DFT-LDA predicts that the point defect Vac(Nb)[0] in rhombohedral potassium niobate (35 atoms/cell) has a total spin moment ms of the cell of 5 μB and a highest spin magnetic moment among all atomic sites of 0.682 μB.
r²SCAN gives the point defect Vac(Rb)[0] (site 1 of 2) in Rb4AgFeF8 (C2/m, #12) (28 atoms/cell) (remark: not the ground state) a total spin moment ms of the cell of 9 μB and a highest spin magnetic moment among all atomic sites of 3.960 μB.
GGA-PBE gives the point defect Re(Mo) (site 1 of 2) in WMo3S8 (P-6m2, #187) (doped with 11.1% rhenium) (remark: doubtful) a total spin moment ms of the cell of 0.393 μB and a highest spin magnetic moment among all atomic sites of 0.172 μB.
DFT-LDA predicts that the point defect Al(Hg) (site 2 of 3) in HgZnS2 (P3m1, #156) (1 of 9 replaced) (remark: doubtful) has a total spin moment ms of the cell of 0.000 μB and a highest spin magnetic moment among all atomic sites of 0.000 μB.
r²SCAN+D3(BJ) predicts that the point defect Si(I) (site 1 of 2) in ZnI2O6 (P2_1, #4) (doped with 12.5% silicon) has a total spin moment ms of the cell of 1 μB and a highest spin magnetic moment among all atomic sites of 0.235 μB.
GGA-PBE predicts that the point defect Si(P) in 2H-aluminum phosphide (1 of 18 replaced) (remark: doubtful) has a total spin moment ms of the cell of 0.500 μB and a highest spin magnetic moment among all atomic sites of 0.209 μB.
GGA-PBE predicts that the point defect Vac(Bi)[0] in ScBiFe2O6 (R3, #146) (40 atoms/cell) has a total spin moment ms of the cell of 2.993 μB and a highest spin magnetic moment among all atomic sites of 3.724 μB.
GGA-PBE gives Cd substituting for B in BTaO4 (I41/amd) (1 in 6) (remark: doubtful: a missing or small moment may come from starting with too little spin, or none) a total spin moment ms of the cell of 0.000 μB and a highest spin magnetic moment among all atomic sites of 0.000 μB.
GGA-PBE predicts that a neutral Cu interstitial in CsCl-type CsI (Pm-3m) (32-atom cell) has a total spin moment ms of the cell of 0.999 μB and a highest spin magnetic moment among all atomic sites of 0.229 μB.
GGA-PBEsol gives N substituting for C (site 2 of 2) in 4H-SiC (P63mc) (1 in 16) (remark: doubtful) a total spin moment ms of the cell of 0.181 μB and a highest spin magnetic moment among all atomic sites of 0.011 μB.
DFT-LDA predicts that the point defect N(O) (site 1 of 3) in tantalum pentoxide (Cmmm, #65) (doped with 10% nitrogen) has a total spin moment ms of the cell of 1 μB and a highest spin magnetic moment among all atomic sites of 0.658 μB.
GGA-PBEsol predicts that the point defect Ge(Co)[0] in B20 cobalt monogermanide (32 atoms/cell) (remark: doubtful: the moment doesn't fit the electron count, so bands are partly filled on this k-mesh) has a total spin moment ms of the cell of 1.184 μB and a highest spin magnetic moment among all atomic sites of 0.093 μB.